{"compound": "clean anatase TiO2(101)", "system": "etch step *Ti + *OH + HCl(g) → *Ti-Cl + H2O(g) (HCl turning OH into H2O; once the site has reacted with 1 HCl), cell area 1.16 nm²", "method": "rev-vdW-DF2//r2SCAN+rVV10", "remark": "not checked against measurements; a higher saddle may lie on the way; the barrier may be largely the molecule's release from another site", "max_(i<j) (Ej − Ei) along the reaction path, including desorption [eV]": 0.67}
{"compound": "gas-phase oxygen transfer NbCp(CO)3 + N2O → NbOCp(CO)3 + N2", "method": "ωB97X-D3(BJ)", "first reactant's Hirshfeld charge on niobium [e]": 0.40, "R_N–O (reacting bond in reactant 2) [Å]": 1.18, "Mayer's bond order for the reacting nitrogen-oxygen bond in the second-listed reactant": 1.74, "partial atomic charge (Hirshfeld) on the reacting nitrogen of the second reactant [e]": 0.22}